First-principles data

Crystal & Space group & Theory & Result \\
\hline
PdAuTl₂ & P-3m1, No. 164 & the bands' velocities (r2SCAN, with PBEsol's spin-orbit correction) & unscreened plasma frequency ω_p from the r²SCAN functional 6.33 eV \\
SnMo₂O₈ & P2/c, No. 13 & HSE06 & magnetization M 0.0 μB/atom \\